Calculations on ordered In0.5Al0.5P (space group P-4m2) with PBEsol+D3(BJ)-ATM+SOC (remark: without LO-TO splitting) yield a highest optical phonon frequency at Γ of 432 1/cm. Calculations on ordered Zn0.25Mg0.75Se0.25Te0.25S0.5 (space group Pmm2) with PBEsol yield an ε(0) of 8.2. Calculations on spinel ZnGa2O4 (+1.5% uniaxial strain parallel to [110]) with B1WC yield a calculated lowest direct band-gap energy E_dir of 4.184 eV. With r²SCAN+SOC, we obtain for Zr4CB3 (space group P2/m) a volume per atom of 14.3 A^3/atom. Calculations on Pd3AgCu2 (space group P-3m1) with PET-OMat-S (machine-learned potential) yield a G_H of 50.89 GPa, a Hill Young's modulus E_H of 136.1 GPa, a C11 of 220.2 GPa, a C12 of 100.8 GPa, a C13 of 93.44 GPa and a C33 of 238.4 GPa. With LDA, we obtain for Ta4SiC2Sb (space group P-6m2) a density of electronic states g(E) within roughly 0.2 eV on either side of the Fermi level of 0.485 states/eV per atom. With optB88-vdW, we obtain for Li2LaAlO4 (space group I-42m) a CBM effective mass of 1.09 mₑ. With r2SCAN, we obtain for Ta2Si3C5 (space group P3m1) (-1.5% uniaxial strain parallel to [0001]) an a-axis lattice constant of 3.195 Å, a c of 13.34 Å, a density ρ of 7.130 g/cm3, an avg. NN distance r_NN of 1.929 Å, a shortest Si–neighbor distance in the first coordination shell of 1.879 Å and a distance from silicon to the furthest atom in its first coordination sphere of 1.952 Å. With SevenNet-l3i5 (machine-learned potential), we obtain for K2EuCdBiSb (space group I212121) a bulk modulus of 17 GPa. Calculations on KRb2Nb3O9 (space group P3m1) with PBEsol yield a one-third of the trace of the high-frequency dielectric tensor of 5.454, a Tr(κ_L)/3 at room temperature of 6.082 W/(m·K), a lattice thermal conductivity perpendicular to the c axis at room temperature of 6.312 W/(m·K), a κ_ph ∥ c at room temperature of 5.622 W/(m·K), a direction-averaged lattice contribution to the thermal conductivity at room temperature with every element isotopically pure of 6.105 W/(m·K) and a direction-averaged n(0) of 2.336. With r2SCAN, we obtain for ordered ZrNbSn0.25Ge0.75 (space group Amm2) a density ρ of 7.692 g/cm3, an avg. NN distance r_NN of 2.795 Å, an a-axis lattice constant of 5.539 Å, a b of 5.537 Å, a c of 15.11 Å and an average distance from Sn to its 9 nearest neighbors of 2.865 Å. With r2SCAN, we obtain for Zn2GaPN4 (space group I-4) a calculated lowest direct band-gap energy E_dir of 3.419 eV.